DFT results

Formula; Symmetry; Case; Theory; Remark; Result; experiment
Zr2NbGaH6; Amm2; at 1.5 GPa; r²SCAN; -; calculated energy band gap 0.00 eV; -
Hf2AuAl3; R-3m; +1.2% biaxial strain in the (11-20) plane; vdW-DF-cx; -; mean atomic volume 17.6 A^3/atom; -
Cd2ZnCl6; C2/m; -; optB88-vdW; -; calculated energy band gap 3.60 eV; -
CuAg2Co3; P3m1; (0001)-plane biaxial strain: -0.8%; EAM (force field); -; "energy relative to the unstrained structure 1.348 meV per atom; mean in-plane stress σ_∥ (positive = tensile) -2.031 GPa"; -
WZrSnS6; P3m1; using the SnZrWSe6 cell parameters; rev-vdW-DF2; -; electronic density of states near the Fermi level (within about 0.2 eV) 0.246 states/eV per atom; -
CoZnTe2; P-4m2; +1.5% biaxial strain in the (001) plane; B3LYP; -; magnetic moment per atom 0.00 μ_B/atom; -
VCoAgF6; Cmm2; -; PBE+U; -; "a-axis lattice constant 7.127 Å; b lattice parameter 7.136 Å; unit-cell edge length c 9.803 Å"; -
LuYOsAu; F-43m; -; r²SCAN; -; "electronic density of states near the Fermi level (within about 0.2 eV) 0.483 states/eV per atom; average Fermi velocity 6.975 10⁵ m/s"; -
SnCdO3; R32; -; GGA-PBEsol; -; "elastic stiffness c33 203.8 GPa; elastic stiffness c44 48.78 GPa; ν_H 0.356; longitudinal sound velocity v_l (polycrystalline) 5.505 km/s; transverse sound velocity v_t of the polycrystalline aggregate 2.605 km/s; elastic-constant Debye temperature T_D 372.4 K"; SnCdO3 (perovskite structure, Pnma): longitudinal speed of sound 6.33 km/s (polycrystal), transverse speed of sound 3.38 km/s (polycrystal)
GeSSe; C2/m; -; PET-MAD-S 1.6+D3(BJ) (machine-learned potential); without LO-TO splitting; maximum zone-center phonon frequency (no LO-TO splitting) 358 cm^-1; -
CrF3; R-3c; +2.4% biaxial strain in the (0001) plane; SevenNet-l3i5 (machine-learned potential); -; mean atomic volume 13.1 A^3/atom; -
TaGe2Sb; P3m1; -; r2SCAN+D3(BJ); -; mean atomic volume 24.3 A^3/atom; -
Hf2Ag; I4/mmm; at 1.5 GPa; rev-vdW-DF2; without LO-TO splitting; maximum zone-center phonon frequency (no LO-TO splitting) 162 cm^-1; -
CdBaPF; P4/nmm; -; r²SCAN; doubtful: it includes the strain energy of another functional's geometry; E_form -2.05 eV atom⁻¹; -
rock-salt LaSe; Fm-3m; -; GGA-PBEsol; -; E_form -2.03 eV atom⁻¹; formation enthalpy -398.5 kJ/mol (298.15 K, derived from measured atomisation enthalpy, Knudsen effusion mass spectrometry)
SnSi3C2Ge2; Pm; at 10 GPa; rev-vdW-DF2; -; electronic density of states near the Fermi level (within about 0.2 eV) 0.225 states/eV per atom; -
HfTi4N5; Immm; +2.4% shear strain between [010] and [001]; GGA-PBEsol; -; electronic density of states near the Fermi level (within about 0.2 eV) 0.408 states/eV per atom; -
Al2Ga5P2As5; R3m; -; GGA-PBE; -; mean atomic volume 22.8 A^3/atom; -
ZrHfBa2P4; P4mm; +2% equibiaxial strain in (001), other strain components zero; GGA-PBEsol; -; "⟨d_NN⟩ 2.638 Å; d_min(Zr–first shell) 2.407 Å; longest Zr–neighbour distance in the first coordination sphere 2.601 Å"; -
yavapaiite-type BaGeP2O8; C2/m; ε_[100] = -1%, uniaxial; GGA-PBE; -; electron effective mass m* 0.65 m₀; -
MnSeO4; Cmcm; alternating spin-up and spin-down (001) planes; WC; doubtful: it includes the strain energy of another functional's geometry; energy difference ΔE with respect to the ferromagnetically initialised state -52.46 meV per Mn atom; -
Ga4P3As; Cm; ε_[010] = +1.5%, uniaxial; HSE06@PBE; -; calculated smallest direct gap 1.840 eV; -
VReS4; P-3m1; +1.5% biaxial strain in the (0001) plane; r²SCAN; -; "electronic density of states near the Fermi level (within about 0.4 eV) 0.480 states/eV per atom; spin polarisation in the vicinity of the Fermi level 8.05 %; highest spin moment of any atom 0.820 μB"; -
Pb4SSe2Te; Pm; -; rev-vdW-DF2; -; ⟨d⟩ from the Pb site to its 3 NNs 3.040 Å; -